Computed values

InAl3As3Sb (Cm), (010) surface, 6.3 Å film
functional: r²SCAN
surface energy per unit area: 0.7 J m⁻²

tetragonal ZnAg4Sc5(101) surface (P4/mmm, #123), 13.2 Å thick
functional: SOGGA
remark: doubtful: it includes the strain energy of another functional's geometry
surface energy per unit area: 1.6 J m⁻²

tetragonal SnLa2O(100) surface (P4/nmm, #129), 9.4 Å thick
functional: PBEsol
surface energy per unit area: 1.0 J m⁻²

orthorhombic CaCs2ClI3(010) surface (Immm, #71), 15.1 Å thick
functional: SevenNet-l3i5 (machine-learned potential)
surface energy per unit area: 0.1 J m⁻²

tetragonal Cs4TeHI(100) surface (I4mm, #107), 11.3 Å thick
functional: WC
remark: doubtful: it includes the strain energy of another functional's geometry
surface energy per unit area: 0.2 J m⁻²

monoclinic Zr2Y3CaN6(100) surface (C2/m, #12), 21.3 Å thick
functional: MS-PBEl
remark: doubtful: it includes the strain energy of another functional's geometry
surface energy per unit area: 1.1 J m⁻²

t-HfO2(101) surface, 8.8 Å thick
functional: r²SCAN
surface energy per unit area: 1.3 J m⁻²

SrMg2Rh (R3m), (11-20) surface, 6.9 Å film
functional: PET-MAD-S 1.6 (machine-learned potential)
surface energy per unit area: 0.8 J m⁻²

trigonal InAuCo(11-20) surface (P3m1, #156), 4.4 Å thick
functional: MACE-MPA-0 (machine-learned potential)
surface energy per unit area: 0.5 J m⁻²

AuAlS2 (C2/c), (001) surface, 8.8 Å film
functional: PET-MAD-S 1.6 (machine-learned potential)
surface energy per unit area: 0.4 J m⁻²

V3W (Fm-3m), (110) surface, 8.5 Å film
functional: r²SCAN
surface energy per unit area: 2.8 J m⁻²

tetragonal MoTa(100) surface (P4/nmm, #129), 9.6 Å thick
functional: r²SCAN+SOC
remark: doubtful: it includes the strain energy of another functional's geometry
surface energy per unit area: 3.5 J m⁻²

rhombohedral Ir3Ru(10-10) surface (R-3m, #166), 7.8 Å thick
functional: SevenNet-0 (machine-learned potential)
surface energy per unit area: 2.7 J m⁻²

orthorhombic NbYN2(100) surface (Pnma, #62), 11.2 Å thick
functional: SevenNet-0 (machine-learned potential)
surface energy per unit area: 1.9 J m⁻²

tetragonal NbTa2(100) surface (I4/mmm, #139), 8.2 Å thick
functional: r²SCAN
surface energy per unit area: 2.6 J m⁻²

trigonal Al4CuAg2Ir(11-20) surface (P3m1, #156), 8.4 Å thick
functional: HSE06
remark: doubtful: it includes the strain energy of another functional's geometry
surface energy per unit area: 1.3 J m⁻²